Simulation summary

m-HfO2, Hf-site Ru (RuHf), charge 0, spin 1, about C1 symmetry
functional: r2SCAN on HSE06 geometries
net spin on all the Hf atoms: 0.02 electrons
net spin on all the O atoms: 0.46 electrons
net spin on all the Ru atoms: 1.52 electrons

one Au atom on a free-standing pristine SnS2 monolayer with the octahedral 1T structure
functional: HSE06+rVV10 on r2SCAN+rVV10 geometries
remark: the same calculation in r2SCAN+rVV10 missed its lab check
binding energy (at its deepest site, against the free atom, positive if bound): 1.67 eV
energy relative to the free atom (at the transition state for passing through): 0.69 eV

SiMeCl3 adsorbed on Si(100)-(2×1), with one H on each dimer atom, coverage 0.85 per nm², intact
functional: r2SCAN+rVV10
deformation energy of the surface: 0.01 eV
deformation energy of the adsorbate: 0.00 eV
interaction energy of the deformed adsorbate and surface: -0.32 eV
nonlocal dispersion term of the adsorption energy: -0.27 eV

one Cr atom on free-standing monolayer GaS with one S vacancy in the upper face
functional: RPBE on r2SCAN+rVV10 geometries
remark: not checked against measurements
barrier to pass through the sheet from its deepest site: 3.07 eV

H-occupied O vacancy in amorphous In-Zn oxide with In:Zn = 1:5, charge +1, with H bonded to Zn at 1.63 Å, Zn at 1.72 Å, and 2.42 Å from the nearest O
functional: r2SCAN meta-GGA
remark: a learned potential made the glass; this method's wavenumbers just missed their lab check
highest harmonic wavenumber of H: 1634 cm-1
Bader charge of H: -0.43 e

amorphous In-Ga-Zn oxide (In:Ga:Zn = 4:1:1), In atom (with a share of the trapped electrons; neighbours O at 2.14, 2.23 and 2.27 Å; nearest metal In at 2.88 Å; 3.55 Å from the defect) at interstitial H (charge -1; as a hydroxyl; nearest metals Zn at 2.2 Å, In at 2.4 Å, In at 2.6 Å, Ga at 2.7 Å and Zn at 3.2 Å)
functional: HSE06 ΔSCF on r2SCAN geometries
remark: not checked against measurements; a learned potential made the glass; the structure isn't a minimum in HSE06; metals trap two of the electrons, and in HSE06 such forms are almost never as stable as charge +1; includes a lasting rearrangement of the glass; without the cell's charged background, about 0.2 eV higher per unit of positive charge
core-level In 3d binding-energy shift (relative to its element's mean in the defect-free film): -0.20 eV

monoclinic ZrO2, Zr-site Mg (MgZr), charge -2, no free-carrier scattering, 1e20 defects/cm³, averaged over directions
functional: PBEsol (partly with r2SCAN force constants) + T-matrix and Boltzmann transport
remark: the same calculation in r2SCAN missed its lab check on dopants that give free carriers; the host's anharmonic force constants fit less well than usual
lattice thermal conductivity at 300 K (with only the defect's mass change): 10.4 W/(m K)

Cu2O(100) with 5.6 bridging OH/nm² (model of native copper oxide), reaction Ru(EtCp)2 → C14H17Ru* + H* (by C-H scission; Ru(EtCp)2 = bis(ethylcyclopentadienyl)ruthenium) at a full inhibitor layer of acetic acid (bound by AcOH + OH* → C2H3O2* + H2O; 5.6 per nm²), 1.43 nm² cell
functional: r2SCAN+rVV10
remark: other bonds change too
reacting H-O distance at the transition state: 1.17 Å
reacting C-Cu distance at the transition state: 2.11 Å
reacting C-H distance at the transition state: 1.51 Å

the aqueous cleavage of the Hf-O bond of Hf(OH)2F-OHf(OH)3 (a cluster model of HfO2) by H2O2 (keeping its O-O bond), 3 further explicit waters, etchant at 1 mol/L, an alternative to the lowest path found, a path on which the metal first binds the new group
functional: r2SCAN-D4/SMD//B3LYP-D4
remark: this method missed its lab check; rough, as a constrained structure stands in for a saddle; the metal has fewer neighbors than in many solids, so may react far more easily than its film; the metal may hold too few waters; ωB97M-V's barriers on metals are below measured ones; forms with a further bridge, which can be much lower, were left out
Gibbs energy barrier at 25 °C (largest rise from the reactants or any minimum reached first): 49.2 kJ/mol

an extra Na atom in amorphous ZrO2, charge +1, mean over cells
functional: PBEsol on r2SCAN geometries
remark: not checked against measurements; a learned potential made the glass; a lower path may be missing
barrier to migrate 10 Å from its lowest site: 2.88 eV

the reaction Ti(CH3)2Cp2(g) + 7/2 [AlCl3]2(g) + 17/2 H2(g) → Al3Ti(s) + 2 AlCp(g) + 2 Al(CH3)Cl2(g) + 17 HCl(g)
functional: ωB97M(2) with measured sublimation enthalpies and rev-vdW-DF2's formation energy of the solid
remark: the same calculation in ωB97M-V missed its lab check
reaction enthalpy at 298 K: 23.19 eV

amorphous oxide with a metal composition of In:Ga:Zn = 4:2:3, O atom (bonded to 2 In and 1 Zn; 3.66 Å from the defect) at an O vacancy (charge +2; the missing O was bonded to 3 In and 1 Ga; nearest metals In at 2.0 Å, In at 2.4 Å, In at 2.7 Å, Ga at 2.9 Å and In at 3.2 Å)
functional: HSE06 on r2SCAN geometries
remark: such values missed their lab check; a learned potential made the glass
quadrupole coupling C_Q of ¹⁷O: 4.72 MHz